First-principles data

La4Zn4Mg3In (Pm) by PET-OMat-S (machine-learned potential) => VRH shear modulus G 13.94 GPa, Young's modulus E in the Hill approximation 37.81 GPa, Voigt-Reuss-Hill Poisson ratio ν_VRH 0.356, vL (polycrystal) 3.389 km/s, shear sound speed (polycrystalline) 1.603 km/s, Debye temperature derived from elastic moduli 182.1 K